{"formula": "HfO₂/SiO₂ on (001) Si₀.₇₅Ge₀.₂₅ coherently strained to silicon", "case": "O atom (bonded to 3 Hf at 1.95 to 2.23 Å; 0.1 Å into the amorphous SiO2 from the SiO2/HfO2 interface nearest the channel's lower face) in a stack", "xc": "HSE", "remark": "one small model of the interface; the alloy is an ordered stand-in", "O IAO charge (ground state) [e]": -0.72}